First-principles data

individual Pd atom on the (100) surface of Al; r2SCAN+rVV10 (remark: the adatom is partly embedded, or the surface buckles under it); minimum adatom–Al distance in the ground-state adsorption geometry 2.37 angstrom; adatom height at the lowest-energy site, relative to the outermost atom of the clean surface -0.06 angstrom; abs(ms) of the adatom from Hirshfeld partitioning, lowest-energy adsorption site 0.00 Bohr magnetons